Q: What does r2SCAN+rVV10 give for Ti-doped m-Hf0.5Zr0.5O2 (P21/c), 6.25 cat% Ti (epitaxially strained to the (111) plane of the polar phase at -2% biaxial strain, in its own lowest-energy orientation, single Hf15Zr15Ti2O64 SQS) (remark: the monoclinic phase is strongly distorted)?
A: The mean q_B(Ti) is 2.36 e, the mean q_B(Hf) is 2.73 e, the mean q_B(Zr) is 2.69 e and the mean q_B(O) is -1.34 e.

Task: estimate the r2SCAN+rVV10 result for polar orthorhombic (Pca21) ZrO2 with Ti on 6.25% of the cation sites ((001) film, 0% biaxial strain, one Zr30Ti2O64 SQS).
Answer: mean q_B(Ti) 2.35 e, mean q_B(Zr) 2.69 e and mean q_B(O) -1.33 e

Q: What does r2SCAN+rVV10 give for P42/nmc tetragonal HfO2 containing 6.25% titanium on the metal sites (epitaxially strained to the (111) plane of the polar phase at -1% biaxial strain, in its own lowest-energy orientation, single Hf30Ti2O64 SQS) (remark: the tetragonal cell is distorted, and is tetragonal only on average)?
A: The mean q_B(Ti) is 2.33 e, the mean q_B(Hf) is 2.73 e and the mean q_B(O) is -1.35 e.